Simulation summary

Within HSE06 on r2SCAN+rVV10 geometries, monoclinic Hf0.5Zr0.5O2 of space group P21/c doped with La (6.25% of cation sites) and Ti (3.12% of cation sites), compensated by vacancies on 1.56% of O sites (cell and ions relaxed to zero stress, single Zr15Hf14La2TiO63 SQS cell) (remark: not checked against measurements) is found to have a theoretical band gap (counting any defect levels) of 4.36 eV.
HCl_ads on iridium (111) was studied in optB88-vdW//rev-vdW-DF2 (remark: the same calculation in rev-vdW-DF2 missed its lab check), where its adsorption energy (negative if bound) equals -0.28 eV.
OH⁻ attack on a Si(GeH3)2(OH)-GeH3 cluster representing SiGe with Si–Ge bond rupture in aqueous medium (extra explicit waters: 3, etchant: 1 M, mechanism: associative) was studied in r2SCAN-D4/SMD//B3LYP-D4 (remark: this method missed its lab check; ωB97M-V's barriers for Ge and SiGe are far above those from measured etch rates), where its Gibbs energy barrier at 25 °C (largest rise from the reactants or any minimum reached first) equals 59.2 kJ/mol and its log10 of the Eyring rate per bond in s⁻¹ (25 °C, 1 mol/L of etchant) equals 2.4.
Within HSE, amorphous In-Zn-O (In:Zn = 2:1) containing one interstitial O2 molecule (at a void-edge site hosting molecular O2 (S = 1) at q = 0, neither O coordinated to a metal) (remark: a learned potential made the glass; not checked against measurements, and a related check on crystals missed; one site in one model) is found to have an effective correlation energy U of 0.61 eV.
dissociative electron capture by gaseous POBr3 to give POBr2 + Br⁻ was studied in ωB97M-V//ωB97X-D3(BJ) (remark: not checked against measurements), where its thermochemical threshold energy at 0 K equals -0.47 eV.
A C atom (bonded to 3 H and O; one of 4 alike) of intact adsorbed Hf(OMe)4 on (101) surface of α-cristobalite SiO2 with a single-silanol density of 4.9 nm⁻² (coverage 0.61 × 10¹⁴ cm⁻²) was studied in PBEsol ΔSCF on r2SCAN+rVV10 geometries (remark: not checked against measurements), where its core-level C 1s binding-energy shift (relative to C bonded to 3 H and O in gaseous Hf(OMe)4) equals -0.62 eV.
Within transition-state theory on optB88-vdW//r2SCAN+rVV10, the reaction O-H* + MoO2Cl2 → O-MoOCl2(OH)* at a full inhibitor layer of butylphosphonic acid (bound by BuPO3H2 + OH* → PC4H10O3* + H2O; 4.7 per nm²), less one molecule per cell, on a-Ta2O5 (4.7 OH/nm²) (in-plane cell area 1.27 nm², pressure of the gas 10 Pa) (remark: not checked against measurements; a surface atom is drawn up, over an unknown barrier; an unconfirmed saddle; one patch of a glass that a learned potential made; the product can fall back, so it assumes a further step that takes 1 s; the reference layer relaxed to a lower form; the slab has a lower form; with estimated vibrations) is found to have a log10 of the net rate per site in s⁻¹, ignoring competing reactions (250 °C) of -13.7, a log10 of the net rate per site in s⁻¹, ignoring competing reactions (400 °C) of -13.7 and a log10 of the net rate per site in s⁻¹, ignoring competing reactions (550 °C) of -13.7.
The N–Si complex (NO–SiIn) in bixbyite In2O3 in Ia-3 (charge +1, spin 1/2, on the In site with 6 O at a mean 2.19 Å, about C1 symmetry, nucleus: In with 1 N at 2.12 Å and 4 O at 2.17 to 2.22 Å, 2.12 Å from the atom with the most spin) was studied in PBEsol on HSE06 geometries (remark: this charge is never the stable one), where its net spin on the atom (in its Voronoi cell) equals -0.004 electrons.
An O atom (bonded to 1 Ga and 3 Zn; 3.49 Å from the defect) at interstitial H (charge +1; as a hydroxyl; nearest metals Ga at 2.3 Å, Zn at 2.6 Å, In at 2.6 Å, Zn at 3.1 Å and Zn at 3.4 Å) in amorphous InGaZnO4 of low density (5.24 g/cm³) was studied in LAK on r2SCAN geometries (remark: such values missed their lab check; a learned potential made the glass), where its quadrupole coupling C_Q of ¹⁷O equals 2.57 MHz.
The reaction O-H* + Ru(tmm)(CO)3 → O-Ru(CO)3(tmm·H)* (Ru(tmm)(CO)3 = tricarbonyl(trimethylenemethane)ruthenium) at a full inhibitor layer of 3-hexyne (bound by hexyne + H* → C6H11*; 2.5 per nm²), less one molecule per cell, on a-HfO2 (6.7 OH/nm²) (in-plane cell area 1.19 nm², pressure of the gas 10 Pa) was studied in transition-state theory on ωB97M-V//r2SCAN+rVV10 (remark: not checked against measurements; from a constrained structure, not a true saddle; one patch of a glass that a learned potential made; the product can fall back, so it assumes a further step that takes 1 s; the true top may be higher; with estimated vibrations), where its log10 of the net rate per site in s⁻¹, ignoring competing reactions (150 °C) equals -12.0, its log10 of the net rate per site in s⁻¹, ignoring competing reactions (250 °C) equals -12.4 and its log10 of the net rate per site in s⁻¹, ignoring competing reactions (350 °C) equals -12.7.
single Ga atom on bicrystalline freestanding monolayer h-BN, 21.8° tilt boundary, 5-7 ring structure with B-B bonds (binding site reached from above, in-plane periodic sheet, 96 atoms per cell excluding the adatom) was studied in r2SCAN+rVV10 (remark: the cell has a second, opposite boundary), where its highest filled level relative to the vacuum (on the atom's side) equals -3.76 eV and its lowest empty level relative to the vacuum (on the atom's side) equals -2.71 eV.
the gas-phase dissociation InCpMe → InCp + CH3 was studied in PBE0-D3(BJ)//ωB97X-D3(BJ) (remark: not checked against measurements), where its bond dissociation energy at 0 K equals 0.22 eV.